Calculated properties

| crystal | symmetry | system | method | remark | result |
|---|---|---|---|---|---|
| NbB2 | P6/mmm | interstitial O diffusion | r2SCAN+rVV10 on rescaled r2SCAN geometries | not checked against measurements; the real crystal is probably full of vacancies, unlike this ideal one | migration barrier for diffusion in three dimensions (without zero-point energy) 1.30 eV; migration barrier for diffusion in three dimensions (with zero-point energy from r2SCAN) 1.26 eV |
| hydroxylated wurtzite ZnO(0001) surface with 5.6 OH per nm² in bridge sites | - | O atom (in HO2; bonded to H and O, and to Zn of the surface; donating an H bond to O) of the adsorbed product of the step OH* + H2O2 → OOH* + H2O, coverage 0.92 × 10¹⁴ cm⁻² | r2SCAN ΔSCF on r2SCAN+rVV10 geometries | the slab has an unscreened polarization field; the product may have lower forms; less sure, as electrons probably drifted into a level that the hole pulls down | final-state (screening) part of the O 1s shift (relative to the substrate's own line) 0.79 eV |
| the reaction CH2CHCHC* → CHCHCHC* + H* on Co(0001) | - | - | rev-vdW-DF2 | not checked against measurements | reaction energy (each species adsorbed separately) -0.19 eV |
| anatase (TiO2) | - | N-for-O substitution, total magnetic moment 1 μB for q = +6 and 0 μB for q = +5, metastable configuration at q = +6 | DFT (r2SCAN) | it has rearranged away from the named sites; one charge is never the lowest (negative U); an unsure charge correction; one charge would lose its carrier to a band; the host also self-traps holes; such energies were too low in their lab check | vertical photoionization energy (hole release from charge +6) 0.91 eV |
| pristine Pd(111) | - | surface Pd atom (bonded to H and 9 Pd, and to B of the adsorbate; 0.1 Å above the adsorbate-free surface's top heavy atom; one of 2 alike) beside reacted B2H6 (split into B2H5 (on Pd) and H (on Pd)), coverage 0.95 × 10¹⁴ cm⁻² | r2SCAN ΔSCF on r2SCAN+rVV10 geometries | its lab check passed, but had no case like this; other products may be lower | core-level Pd 3d5/2 binding energy (from the Fermi level, calibrated to one measured line) 335.66 eV; core-level Pd 3d5/2 binding-energy shift (relative to the substrate's own line) 0.58 eV; initial-state part of the Pd 3d5/2 shift (relative to the substrate's own line) 0.44 eV; final-state (screening) part of the Pd 3d5/2 shift (relative to the substrate's own line) 0.14 eV |
| hydroxylated rutile SnO2(110) at terminal and bridging OH coverages of 4.7 and 4.7 per nm² | - | reaction O-H* + GaCl3 → O-GaCl2* + HCl (first ligand exchange), periodic surface cell, 1.29 nm² | rev-vdW-DF2//r2SCAN+rVV10 | not checked against measurements; other bonds change too; sensitive to the slab's thickness | adsorption energy before reaction (negative if bound) -1.52 eV |
| the aqueous oxidation of the Si-Si bond of SiH-Si under the dimer of a nine-atom cage cut from Si(100) and capped with H (a cluster model of silicon) by peracetic acid | - | 3 further explicit waters, etchant at 1 mol/L, multistep oxidation | ωB97M-V/C-PCM//B3LYP-D4 | this method missed its lab check | Gibbs energy barrier at 25 °C (largest rise from the reactants or any minimum reached first) 118.8 kJ/mol; log10 of the Eyring rate per bond in s⁻¹ (25 °C, 1 mol/L of etchant) -8.0 |
| hydrolysis of the In–N bond in the InN cluster model In(NH2)2(NH3)-NHIn(NH2)2(NH3) by H2O in aqueous solution | - | hydrolytic cleavage in neat water with 3 additional explicit waters | ωB97M-V/SMD//B3LYP-D4 | this method missed its lab check; the metal has fewer neighbors than in many solids, so may react far more easily than its film; the metal may hold too few waters; ωB97M-V's barriers on metals are below measured ones; forms with a further bridge, which can be much lower, were left out | gas-phase electronic part of the Gibbs energy barrier at 25 °C 60.7 kJ/mol; continuum solvation part of the Gibbs energy barrier at 25 °C -18.3 kJ/mol; zero-point part of the Gibbs energy barrier at 25 °C -0.7 kJ/mol; thermal enthalpy part of the Gibbs energy barrier at 25 °C -1.8 kJ/mol; entropic (-TΔS) part of the Gibbs energy barrier at 25 °C 2.8 kJ/mol |
| Cl transfer to the surface (Al(CH3)2Cl* → Al(CH3)2* + Cl*) on the Al-terminated RuAl(100) slab with a preadsorbed O layer of 16.7 atoms nm⁻² | - | cell cross-section 1.07 nm^2 | rev-vdW-DF2 | this method missed its lab check on clean surfaces' barriers; the layer has a lower arrangement that the search missed; the surface itself rearranges; counts from the reactant's rearranged layer; any barrier to entering the layer is left out | energy of the transition state relative to the gas-phase reactant -2.37 eV |
| RuTi | Pm-3m | Si migration by the vacancy mechanism, on Ru's site, paired with a vacancy of Ru | DFT (r2SCAN) | a structure wasn't relaxed in its final electronic state | Bader charge of Si (at the transition state) 0.37 e; magnetic moment of Si (at the transition state) 0.03 μB; relaxation volume (at the transition state) 1.3 Å³; shortest Si-Ru distance (at the transition state) 2.26 Å; shortest Si-Ti distance (at the transition state) 2.68 Å |
| In at the Rh(111)/TiN(111) coincidence interface with Ti-terminated TiN | - | Γ = 1/1.00 atoms/nm², 16:13 interface supercell, twisted by 13.9°, TiN lattice strained -0.4% and -0.4% | DFT (r2SCAN) | this method missed its lab check; an idealized interface, with no sites tried inside the TiN; the conductor would break within itself first | Rice-Wang change in the work of separation per solute atom (negative if embrittling) (solute on the TiN fracture surface) 0.17 eV; change in the work of separation per area (solute on the TiN fracture surface) 0.03 J/m² |
| gas-phase reaction e + AlH2(NiPr2) → NiPr2⁺ + AlH2⁻ + e (ion-pair formation, rearranged cation) | - | - | CCSD(T)//ωB97X-D3(BJ) | not checked against measurements | thermochemical threshold energy at 0 K 7.60 eV |
| bare m-ZrO2(001) | - | etch step *ZrCl2 + HCl(g) → *ZrCl2-Cl + H (on 1 O), where Cl is shared with Zr (HCl splitting its H-Cl bond; once the site has reacted with 2 HCl), supercell cross-section 1.07 nm² | r2SCAN+rVV10 | not checked against measurements; the surface is metastable, as it has a lower form | reaction energy (from the separated reactants to the product) -1.40 eV; energy of the same dissociation (from the separated reactants to its lowest product found, which may be bonded otherwise than in the equation) -1.42 eV |
| Si | Fd-3m | Rh substituting for Si at an undissociated screw dislocation, Burgers vector 1/2⟨110⟩, line along ⟨110⟩, core structure: glide set, reconstructed with a double period, one defect per 15.4 Å of line | DFT (r2SCAN) | this method missed its lab check | binding energy to the dislocation (positive if they attract, Fermi level at mid-gap, charge -1 at the core and +1 in the bulk) 1.02 eV; binding energy to the dislocation (positive if they attract, charge 0) 0.81 eV; binding energy to the dislocation (positive if they attract, charge -1) 1.40 eV |
| HCHO* → CH2* + O* on Mo(110) precovered with 1.7 C6H6/nm² | - | cell cross-section 1.75 nm^2 | RPBE//rev-vdW-DF2 | not checked against measurements | reaction energy (each species adsorbed separately) -1.54 eV |
| MgO | - | vanadium-for-Mg substitution, total spin moment of 2 μB in the +1 charge state and 3 μB in the 0 charge state | HISS | such values missed their lab check | relaxation energy (charge +1, from the geometry of charge 0) 1.36 eV; Huang Rhys factor (charge +1, from the geometry of charge 0) 16; effective phonon energy (charge +1, along the +1/0 configuration coordinate) 81 meV; relaxation energy (charge 0, from the geometry of charge +1) 1.38 eV; Huang Rhys factor (charge 0, from the geometry of charge +1) 17; effective phonon energy (charge 0, along the +1/0 configuration coordinate) 80 meV |
| Cl elimination from SiCl3OC(CH3)(CHC(CH3)(O))* on Sc/Si-terminated ScSi(010), lattice axes ordered c < a < b, yielding SiCl2OC(CH3)(CHC(CH3)(O))* + Cl* | - | - | rev-vdW-DF2 | it probably has a faster way to split | Si-Cl distance in the transition state (breaking bond) 2.21 Å; magnitude of the transition state's imaginary frequency (rigid slab) 133 cm-1; net Bader charge on the adsorbate in the transition state -1.83 e; zero-point correction to the forward barrier -0.04 eV |
| amorphous HfO2 sandwiched between Ti3AlC(001) electrodes | - | Al atom (bonded to 1 O at 1.82 Å and 8 Ti at 2.70 to 3.16 Å; bonded to the added O; in the electrode's outer plane) at interstitial O (1.8 Å into the amorphous HfO2 from the electrode's outer plane) in a stack | LAK ΔSCF on r2SCAN geometries | atoms' shifts narrowly missed their lab check; one small model of the interface; the stack's own moments are left out; the frozen core made Al's shifts 12% off in test molecules | core-level Al 2p binding-energy shift (relative to the same atom without the defect) 0.78 eV |
| a-InGaO (In:Ga = 1:1) | - | O atom (neighbours Ga at 1.89 Å (which has 4 O), Ga at 2.15 Å (5 O), In at 2.22 Å (5 O), In at 2.38 Å (4 O); 2.68 Å from the defect) at interstitial H (charge -1; as H on metal; nearest metals Ga at 1.7 Å, In at 1.8 Å, Ga at 2.7 Å, In at 3.1 Å and Ga at 3.3 Å) | HSE06 on r2SCAN geometries | such values missed their lab check; a learned potential made the glass; usually not the lowest form at this charge; includes a lasting rearrangement of the glass | quadrupole coupling C_Q of ¹⁷O 2.66 MHz; field-gradient asymmetry η 0.48 |
| thermal atomic layer deposition of Ir on Ir(111) from Ir(CH2CHCH2)(CO)3 and H2O, with Ir(CH2CHCH2)(CO)3 dosed first | - | doses: 10 Pa for 2 s then 100 Pa for 10 s, with 5 s purges | a mean-field microkinetic model on r2SCAN+rVV10//rev-vdW-DF2 (worse than guessing on published processes) | this model missed its lab check; the model has no sink for the precursor's carbon, so any that stays limits growth; self-limited growth; growth that counts as self-limited may still rise with the dose | net Ir growth per cycle (300 °C) 9.3 atoms/nm² |
| AlN | - | C-for-Al substitution, total magnetic moment 1 μB for q = -2 and 0 μB for q = -3, metastable configuration at q = -3 | DD-r2SCAN | it has rearranged away from the named sites; one charge is never the lowest (negative U); such values missed their lab check | vertical photoionization energy (electron release from charge -3) 2.28 eV; vertical emission energy if radiative (hole capture at charge -3) 4.37 eV |
| YAl3N4 | Cm | Mn on Y's site, an ordered alloy, in the growth that favours it most, with chemical potentials relative to the elements of -0.43 eV for Mn and -2.89 eV for Y | r2SCAN with HSE06 band edges | the host itself is unstable; the chemical potentials are unsure; the defect may not keep this charge in a larger cell; not checked against measurements | formation energy with Fermi level at valence band top (charge +3) -3.19 eV |
| diffusion of self-interstitial Al in the plane of the Σ3 (112)/[1-10] symmetric tilt GB in IrAl (CsCl prototype) | - | - | DFT (r2SCAN) | not checked against measurements | segregation energy from the same defect in bulk IrAl (negative if bound) -2.92 eV |
| amorphous In-Ga-Zn-O (In:Ga:Zn = 2:3:1) | - | O atom (bonded to 2 In and 2 Ga; 3.08 Å from the defect) at an O vacancy holding one H (charge +1; as H on metal; the missing O was bonded to 2 In and 2 Ga; nearest metals In at 2.1 Å, Ga at 2.2 Å, Ga at 2.4 Å, In at 2.5 Å and Zn at 2.9 Å) | LAK on r2SCAN geometries | such values missed their lab check; a learned potential made the glass | quadrupole coupling C_Q of ¹⁷O 3.17 MHz |
| θ-TaN(0001), with a full layer of NH in the places of the next N | - | band of the antisymmetric Ta-N stretch of NH bonded to three Ta (the lower in wavenumber of 2 such; 17 modes per cell), supercell cross-section 0.9 nm² | r2SCAN+rVV10 | such values missed their lab check in r2SCAN+rVV10; an idealized termination; less sure, as it couples to atoms that were held | harmonic wavenumber (intensity-weighted mean) 448 cm-1; harmonic wavenumber with D in place of H 395 cm-1 |
| MoS2 monolayer | - | one impact of a neutral 25 eV F atom, incidence along the surface normal, lateral distance 1.44 Å to one S at the top and 1.89 Å to another S at the top, slab temperature 0 K | r2SCAN molecular dynamics | not checked against measurements; one trajectory, not a mean | kinetic energy of the transmitted F 14.40 eV; share of its energy that the transmitted F keeps 57.6 %; exit angle of the transmitted F (from the normal) 9 degrees; scattering angle of the transmitted F (from its incident direction) 9 degrees |
| a Ga vacancy near the interface of Al2O3 on As-terminated In0.5Ga0.5As(001) | - | 5.4 Å into the In0.5Ga0.5As from interface 2, the lower As-terminated (001) face of In0.5Ga0.5As against Al2O3, at a site bonded to 4 As | TASK | one site in one model; the defect moves or rebonds away from this site; includes a wider rearrangement of the stack; the same calculation in HSE06 missed its lab check | transition level above valence band of In0.5Ga0.5As (-1/-3) 0.71 eV |
| a-GaZnO (Ga:Zn = 1:1) | - | Zn atom (bonded to 4 O; 3.49 Å from the defect) at an O vacancy (charge +2; the missing O was bonded to 1 Ga and 3 Zn; nearest metals Ga at 2.2 Å, Zn at 2.7 Å, Zn at 2.8 Å, Zn at 2.8 Å and Zn at 3.1 Å) | DFT (r2SCAN) | such values missed their lab check; a learned potential made the glass; includes a lasting rearrangement of the glass | quadrupole coupling C_Q of ⁶⁷Zn 16.4 MHz; field-gradient asymmetry η 0.37 |
| reactant complex of the gas-phase ligand exchange MoO2(acac)2 + AlCl3 → MoO2(acac)Cl + Al(acac)Cl2 | - | singlet; acac: acetylacetonate | ωB97M-V//ωB97X-D3(BJ) (ωB97X-V for some structures) | not checked against measurements | enthalpy at 298 K relative to the separated reactants -178.0 kJ/mol |
| gaseous BMe3(OMe2) | - | name: (dimethyl ether)trimethylboron | ωB97M-V without VV10//ωB97X-D3(BJ) | not checked against measurements | mean static electronic polarizability 13.0 Å³ |
| Mo atom dissolved interstitially in amorphous SrTiO3 | - | charge +3, Fermi level at the gap centre, ⟨lowest-energy site⟩ averaged over the simulation cells | r2SCAN+rVV10 on r2SCAN geometries | not checked against measurements; a learned potential made the glass | solution energy (against bulk Mo) -0.66 eV; solution energy (against a free Mo atom) -6.64 eV |
| amorphous In-Ga-Zn-O (In:Ga:Zn = 2:1:2) | - | O atom (bonded to 2 In and 2 Zn; 2.63 Å from the defect) at an O vacancy holding two H (charge 0; as two H on metals; the missing O was bonded to 2 In and 1 Zn; nearest metals Zn at 2.0 Å, In at 2.1 Å, Zn at 2.9 Å, In at 3.1 Å and Zn at 3.4 Å) | DFT (r2SCAN) | not checked against measurements; a learned potential made the glass; includes a lasting rearrangement of the glass; with the core hole its sign may differ | initial-state O 1s binding-energy shift (relative to its element's mean in the defect-free film) -0.31 eV; initial-state O 1s binding-energy shift (relative to the same atom without the defect) -0.15 eV |